Computed values

zinc metagermanate ilmenite, Se-on-Ge substitution, 1 out of 8
functional: r2SCAN+rVV10
substitution energy E_sub: 5.1 eV